a parallel bilayer of CdCl2 on HfSe2 midway between AbC AbC and AbC BcA stacking, sites lettered from the bottom, anions in capitals, strained to a common lattice | optB86b-vdW (remark: not checked against measurements; sensitive to the choice of valence shells) | stacking energy relative to AbC AbC: 17.61 meV per unit cell | vdW gap d<sub>vdW</sub> (atomic plane to atomic plane): 3.181 angstrom